Computed values

At the CHGNet 0.3.0 (machine-learned potential) level, FeMgO3 (R-3, no. 148) shows a mean atomic volume of 10 Å³ per atom.
At the PBE+D3(BJ) level, 1T-HfS2 (P-3m1, no. 164) ((0001) biaxial strain, ε = +0.5%) shows an ε_zz (z normal to the (0001) plane) of -0.198 %.
At the optB86b-vdW level, VSiC2 (P3m1) (on the lattice of NbSiC2) shows a DOS near E_F (about ±0.4 eV) of 0.439 states/eV per atom.
According to MACE-MPA-0 (machine-learned potential), TaV3C4 (Pm-3m) has a G_VRH of 183.7 GPa, a Hill-averaged Young's modulus of 463.4 GPa, an elastic constant C11 of 674.6 GPa, an elastic constant C12 of 148.4 GPa and an elastic constant C44 of 143.9 GPa.
According to PBE+D3(BJ), WVS4 (P-3m1) has a cell parameter a of 3.146 Å, a length of lattice vector c of 23.68 Å, a density ρ of 5.938 g/cc, a ⟨d_NN⟩ of 2.373 Å, a d_min(S–first shell) of 2.340 Å and a longest S–X distance (X = first-shell neighbor) of 2.405 Å.
At the PBEsol level, Ni2AsBr (P-4m2) (remark: doubtful) shows an elastic constant C44 of 5.49 GPa, a ν_VRH of 0.430, a longitudinal sound speed in the polycrystalline material of 3.929 km s⁻¹, a polycrystalline transverse sound velocity of 1.376 km s⁻¹ and an elastic-constant Debye temperature T_D of 178.3 K.
According to PBE, Al2LuYO6 (I-42m, no. 121) (at p = 5 GPa) has a wavenumber of the lowest-lying optical phonon at the Brillouin zone centre (negative if imaginary) of -191.1 1/cm.
At the SevenNet-l3i5 (machine-learned potential) level, RhCoIr2 (C2/m) (remark: not the ground state; without LO-TO splitting) shows an ω_max(Γ) of 242 1/cm.